When Si2H6* → SiH3SiH2* + H* on acac-precovered Ru(0001) (2.5 acac/nm²) (1.59 nm² cell, acac: acetylacetonate) is calculated with optB88-vdW//rev-vdW-DF2 (remark: the same calculation in rev-vdW-DF2 missed its lab check on clean surfaces' barriers; any barrier to entering the layer is left out), the TS energy vs. gas-phase reactant is -3.98 eV.
We ran hybrid DFT (HSE06) on a regular Ga-O bond near the interface of Al2SiO5 on GaN(0001) (0.1 Å into the amorphous Al2SiO5 from interface 1, the Ga face, (0001), of GaN against Al2SiO5, total charge 0, reaction: Ga-O + H2 → Ga-H + H-O) (remark: one path at one site in one model; not checked against measurements) and found that its forward reaction barrier is 1.18 eV.
We ran RPBE//rev-vdW-DF2 on the reaction HfH(cyclo[CCHCHCHCH])(NH)Cl* → HfH(NH)Cl* + cyclo[CCHCHCHCH]* on Hf/N-terminated HfN(100) (remark: the saddle has no imaginary mode on a rigid slab; an earlier saddle may be higher) and found that its transition-state energy relative to the adsorbed reactant is 1.15 eV.
When Al-site Zn at the [1-10] symmetric tilt Σ3 (112) grain boundary in CsCl-type RhAl (one solute per 0.87 nm² of boundary area) is calculated with DFT (PBEsol) (remark: not checked against measurements), the segregation energy at the most stable site, relative to a substitutional site in bulk RhAl (negative = favorable segregation) is -0.02 eV.
When the reaction HCl(g) → HCl(surface, split or whole) on rearranged configuration of a-SiO2 with free surface OH after HCl adsorption at 0.7 molecules/nm² (simulation cell with a 1.45 nm² cross-section parallel to the surface) is calculated with RPBE//r2SCAN+rVV10 (remark: not checked against measurements; a rebuilt layer, which a real surface needn't reach; its edge-sharing tetrahedra may be unusually reactive; one patch of a glass that a learned potential made), the integral reaction energy at this coverage, averaged from zero coverage is -1.65 eV.
When the reaction Rh(C2H4)2(acac)* → Rh(C2H4)(acac)* + C2H4* on Rh(211) precovered with 11.2 H per nm² (1.78 nm² cell, acac: acetylacetonate) is calculated with r2SCAN+rVV10//rev-vdW-DF2 (remark: the same calculation in rev-vdW-DF2 missed its lab check on clean surfaces' barriers; DFT didn't follow the whole path; the slab's lower magnetic state isn't used), the transition-state energy relative to the adsorbed reactant is 0.22 eV and the TS energy vs. gas-phase reactant is -2.47 eV.
We ran r2SCAN+rVV10 on the band of the bend of CH bonded to two C (mixed with the C-C stretch of CH bonded to two C; the 4th highest in wavenumber of 6 such; one mode per cell) at the reacting site after the step RuCp2 → Ru(C5H5)* + C5H5* on Al(111) (clean) (cell covering 1.1 square nanometres) (remark: the product may have lower forms) and found that its weight of the assigned motion in the band is 56 %.
We ran PBEsol on HSE06 geometries on a H(i)-V(N) pair in c-BN (charge +1, spin 1/2, about C3v symmetry, nucleus: N with 4 B at 1.49 to 1.58 Å, 2.98 Å from the atom with the most spin, mean of 3 alike) and found that its ¹⁴N isotropic hyperfine coupling constant is 1.23 MHz, its nitrogen-14 anisotropic hyperfine parameter (A∥ − a)/2 is 1.18 MHz, its ¹⁴N NQCC is -0.33 MHz and its Voronoi spin population of the atom is 0.021 electrons.
We ran LAK on r2SCAN geometries on an O atom (neighbours Ga at 1.90 Å (which has 3 O), Ga at 1.99 Å (6 O), Ga at 2.01 Å (4 O), Ga at 2.24 Å (5 O); 2.77 Å from the defect) at an O vacancy holding one H (charge 0; as H on metal; the missing O was bonded to 3 Ga; nearest metals Ga at 2.0 Å, Ga at 2.1 Å, Ga at 2.1 Å, Ga at 3.0 Å and Ga at 3.2 Å) in Ga2O3 in the amorphous phase (remark: not checked against measurements; a learned potential made the glass; this form is never the stable one in HSE06) and found that its isotropic hyperfine interaction constant of the ¹⁷O nucleus is -60.2 MHz, its principal ¹⁷O hyperfine coupling constant of smallest magnitude is -48.2 MHz, its principal ¹⁷O hyperfine coupling constant of intermediate magnitude is -48.6 MHz and its ¹⁷O hyperfine principal value (largest in magnitude) is -83.7 MHz.
We ran detailed balance with unit sticking on r2SCAN+rVV10//rev-vdW-DF2 on CoI2 adsorbed on Co/Si-terminated CoSi2(110) (remark: the same calculation in rev-vdW-DF2 missed its lab check on binding energies) and found that its log10 of the desorption rate constant in s⁻¹ at 200 °C is -17.8, its log10 of the desorption rate constant in s⁻¹ at 300 °C is -11.7 and its log10 of the desorption rate constant in s⁻¹ at 400 °C is -7.4.
We ran HSE06 ΔSCF on r2SCAN+rVV10 geometries on a C atom (bonded to 2 H, C and Zn; C-C 1.53 Å, C-Zn 1.99 Å) of intact adsorbed ZnEt2 on clean (10-10) surface of β-Si3N4 (areal coverage of 0.76 per square nanometer) (remark: its lab check passed, but had no case like this; at best metastable, as a reacted form is lower) and found that its C 1s binding energy (referenced to the vacuum level of the adsorbate-free surface, calibrated to one measured line) is 287.75 eV.
When the ligand transfer Cl* + CF3COOH → CF3COO* + HCl, which hands CF3COO to a top Co atom (originally bonded to 5 Cl) on (10-14) facet of CoCl2 (simulation cell with a 1.49 nm² cross-section parallel to the surface) is calculated with r2SCAN+rVV10, the length of the newly formed O-Co bond in the product is 1.93 Å.
We ran HSE06 on r2SCAN geometries on an O atom (bonded to 2 In and 1 Ga; 2.77 Å from the defect) at interstitial H (charge -1; as H on metal; nearest metals Ga at 1.6 Å, Ga at 2.0 Å, Ga at 2.9 Å, Ga at 3.0 Å and In at 3.1 Å) in amorphous In-Ga-O with In:Ga = 1:2 (remark: such values missed their lab check; a learned potential made the glass; usually not the lowest form at this charge) and found that its ¹⁷O quadrupole coupling C_Q (eQV_zz/h) is 5.22 MHz.
We ran PBEsol ΔSCF on r2SCAN+rVV10 geometries on an O atom (bonded to H and C, and to Ti of the surface; donating an H bond to F) of intact adsorbed acetylacetone (enol) on fluorinated anatase TiO2(101), with 5.2 terminal F and 5.2 bridging F per nm² (coverage 0.86 per nm²) (remark: not checked against measurements; a bond of the surface opens) and found that its O 1s XPS chemical shift vs. O bonded to H and C in gaseous acetylacetone is 1.70 eV.
When the reactant complex (RC) for the ligand-exchange reaction IrHF5 + AlH3 → IrH2F4 + AlH2F in the gas phase (spin quartet) is calculated with ωB97X-D3(BJ), the Ir–F separation for the bond that undergoes scission in the reaction is 2.20 Å, the Mayer bond order (MBO) of the Ir–F bond cleaved during the reaction is 0.18, the Al–H separation for the bond that undergoes scission in the reaction is 1.67 Å, the Mayer bond order (MBO) of the Al–H bond cleaved during the reaction is 0.70, the separation of the iridium and hydrogen atoms between which the reaction forms a bond is 3.97 Å and the Mayer bond order of the Ir–H bond formed in the reaction is 0.00.
When Rh on Pt's site at the intrinsic stacking fault on (111) in Pt [Fm-3m] is calculated with RPBE on r2SCAN geometries (remark: not checked against measurements; this method finds another magnetic state), the segregation energy at the site closest to the fault plane (negative = bound) is 0.019 eV and the segregation energy at the lowest-energy site near the fault (negative = bound) is -0.014 eV.
When the reaction O-H* + ZrCp(NMe2)3 → O-Zr(C5H5)(NMe2)2* + HNMe2 (first ligand exchange) on hydroxylated monoclinic HfO2(-111), with 2.3 terminal OH, 2.3 bridging OH and 2.3 H2O per nm² (1.31 nm² cell) is calculated with rev-vdW-DF2//r2SCAN+rVV10 (remark: r2SCAN+rVV10 missed its lab check on barriers), the surface reaction barrier from the adsorbed reactant, E_act is 0.20 eV, the ΔETS with reactants at infinite separation as reference is -0.68 eV and the Eb,rev referenced to the adsorbed products is 0.31 eV.
When AlSb (F-43m) with Si on 6.25% of the Sb sites (1.1×10²¹ cm⁻³) (periodic array of neutral dopants, at the undoped r2SCAN+rVV10 lattice, no spin-orbit coupling) is calculated with DFT (r2SCAN) (remark: the same calculation in HSE06 missed its lab check), the optical effective mass of the undoped host at the same hole concentration in the rigid-band approximation is 0.443 mₑ and the unscreened plasma energy of the undoped host in the rigid-band approximation at the same hole concentration is 1.83 eV.
We ran hybrid DFT (HSE06) on interstitial Pt in zinc-blende BP [F-43m] (with the pure elements as reservoirs) (remark: a lower state may be missing; a hybrid suits this metal reservoir poorly; not checked against measurements) and found that its formation energy ΔEf with the Fermi level at the center of the bandgap is 6.36 eV, its energetically most favorable charge state, Fermi level halfway between VBM and CBM is 0.00 e, its formation energy E_f of the defect with charge +2 for a Fermi level at the top of the valence band is 5.85 eV, its formation energy E_f of the defect with charge +1 for a Fermi level at the top of the valence band is 5.97 eV and its formation energy E_f of the defect with charge 0 for a Fermi level at the top of the valence band is 6.36 eV.
We ran G0W0@ωB97X-D3(BJ)//ωB97X-D3(BJ) on gaseous Sc(vinyl)3 (name: trivinylscandium) (remark: not checked against measurements) and found that its BE of occupied level 1 (levels counted from the highest, degeneracies grouped) is 9.2 eV, its BE of occupied level 2 (levels counted from the highest, degeneracies grouped) is 9.6 eV, its BE of occupied level 3 (levels counted from the highest, degeneracies grouped) is 10.0 eV, its BE of occupied level 4 (levels counted from the highest, degeneracies grouped) is 10.6 eV, its BE of occupied level 5 (levels counted from the highest, degeneracies grouped) is 13.7 eV and its BE of occupied level 6 (levels counted from the highest, degeneracies grouped) is 14.0 eV.
When gaseous AlEtCl (name: chloro(ethyl)aluminium) is calculated with binary-encounter-Bethe (BEB) theory on G0W0 levels//ωB97X-D3(BJ) (remark: this method missed its lab check), the maximum total electron-impact ionization cross section is 13.1 Å².
When a Re(i) center in tetragonal Mo2 N1 [I41/amd] is calculated with RPBE on r2SCAN geometries (remark: not checked against measurements; the host's order may not be its lowest; the perfect host can distort, which makes this less sure; a lower, disordered structure isn't counted), the dissolution energy of Re, referenced to bulk Re is 6.38 eV.
We ran PBE0-D4//rev-vdW-DF2 on solid Pt(C9H5F5NO)2 (C9H5F5NO has SMILES [O-]C(=Cc1ccccn1)C(F)(F)C(F)(F)F) (molecular crystal, space group P21/c, Z = 2 in the primitive cell, hypothetical structure based on the Pd analogue) (remark: the same calculation in rev-vdW-DF2 missed its lab check on differences between like compounds) and found that its heat of sublimation at 298 K is 144.9 kJ/mol.
We ran a mean-field microkinetic model on optB88-vdW//rev-vdW-DF2 (worse than guessing on published processes) on thermal atomic layer deposition of nickel on Ni(111) from nickel acetylacetonate (Ni(acac)2) and B2H6 (doses: 10 Pa for 2 s then 100 Pa for 10 s, with 5 s purges, acac: acetylacetonate) (remark: this model missed its lab check; the model has no sink for the precursor's carbon, so any that stays limits growth; saturation is unsure, as dense layers rebuild the surface; no growth of Ni, with solid B favoured; that may be false, as this functional puts deposition too far uphill) and found that its net Ni gain per ALD cycle at a substrate temperature of 100 °C is 0.00 atoms/nm², its net Ni gain per ALD cycle at a substrate temperature of 200 °C is 0.00 atoms/nm², its net Ni gain per ALD cycle at a substrate temperature of 300 °C is 0.00 atoms/nm² and its net Ni gain per ALD cycle at a substrate temperature of 400 °C is 0.00 atoms/nm².
When a Ga atom (bonded to 4 O at 1.82 to 1.86 Å) (the 3rd highest in coupling of 3 such) in amorphous indium gallium zinc oxide with an atomic ratio of In:Ga:Zn = 1:4:1 (defect-free quenched configuration #3) is calculated with LAK on r2SCAN geometries (remark: such values missed their lab check; a learned potential made the glass), the C_Q (e²qQ/h) of ⁷¹Ga is -7.7 MHz.
When the aqueous SiF3-OPO(OH)2 + H2O reaction (Si–O cleavage, cluster model of phosphosilicate glass) (pure water, 3 explicit water molecules added, via the associative pathway) is calculated with LC-ωPBE-D3(BJ)/SMD//B3LYP-D4 (remark: this method missed its lab check), the Gibbs free energy change from the separated reactants to the second intermediate, an adduct, at 25 °C is -48.5 kJ/mol.
When a silicon dangling bond back-bonded to three N atoms with an H atom added, near the interface of Si3N4 on the polar faces of GaN (interface 2, GaN (000-1) (N face)/amorphous Si3N4, d = 5.1 Å into the Si3N4) is calculated with HISS (remark: one site in one model; a lower structure may be missing; not checked against measurements), the ΔE_rxn for passivation at EF = (EC + EV)/2 of GaN (molecular H2 reservoir, negative = exothermic) is -1.83 eV.
We ran hybrid DFT (HSE06) on HfO2, tetragonal, S.G. P42/nmc, cation sites 3.12% Al and 3.12% P (stress-free, Hf30AlPO64 SQS supercell, one configuration) (remark: the same calculation in r2SCAN+rVV10 missed its lab check; the tetragonal cell is distorted, and is tetragonal only on average) and found that its ⟨ε^S⟩, static relative permittivity is 35.6, its smallest eigenvalue of the static εr tensor at zero strain change is 21.0, its intermediate principal component of the static permittivity tensor (clamped) is 41.1 and its greatest principal value of the static relative permittivity tensor at zero strain change is 44.9.
We ran HSE06 ΔSCF on r2SCAN geometries on an O atom (neighbours In at 2.07 Å (which has 4 O), In at 2.11 Å (5 O), In at 2.14 Å (5 O); 2.1 Å from the defect) at an O vacancy (charge +2; the missing O was bonded to 4 In; nearest metals In at 2.2 Å, In at 2.6 Å, In at 2.7 Å, In at 2.8 Å and In at 3.6 Å) in amorphous In2O3 (remark: not checked against measurements; a learned potential made the glass; includes a lasting rearrangement of the glass; without the cell's charged background, about 0.2 eV higher per unit of positive charge) and found that its EB(O 1s) − ⟨EB(O 1s, defect-free film)⟩ is 0.58 eV.
We ran LDA + Landauer transport on L1₂ Al3Sc Σ3 (112)[1-10] symmetric tilt grain boundary with Mn replacing Al (segregant areal density 0.61 nm^-2) (remark: the same calculation in r2SCAN missed its lab check on pure metals' clean boundaries; what a magnetic solute adds depends strongly on the functional; may not be converged) and found that its spin-up channel area-specific resistance is 3.72 fΩ m² and its RA of the spin-down channel alone is 3.55 fΩ m².
When a V(O) center in cubic CeO2 (spin-polarized, total moment 1 μB at charge state +1 and 2 μB at charge state 0) is calculated with HISS (remark: this method missed its lab check), the (1+/0) charge transition level above the VBM is 3.06 eV and the (1+/0) charge transition level below the CBM is 1.21 eV.
We ran HSE06-D3(BJ)//r2SCAN+rVV10 on the reaction Zr* + F* + HCOOH(g) → Zr(HCOO)* + HF(g) at a top Zr atom (originally bonded to 6 F; already out on the surface, 6.4 Å from its lattice site) on F-covered monoclinic ZrO2(-111), 18.0 F atoms/nm² (after surface restructuring, in a cell of 1.33 nm²) (remark: not checked against measurements; includes a rearrangement of the surface; the surface has many rebuilt forms, and lower ones may exist; the surface is metastable, as it has a lower form) and found that its energy of reaction for ligand uptake is -0.34 eV.